Q: What does r2SCAN+rVV10 give for diamond(100)-(2×1), with one H on each dimer atom, after replacing 1.0 H per nm² by Cl (periodic surface cell, 1.01 nm² in area) (remark: from a provisional projection)?
A: The mean ICOHP of the intact C–C back bonds before modification, for surface C bonded to 1 Cl of the added atoms is -10.08 eV and the post-modification mean ICOHP of surviving C-C back bonds at surface C bonded to 1 added Cl is -10.16 eV.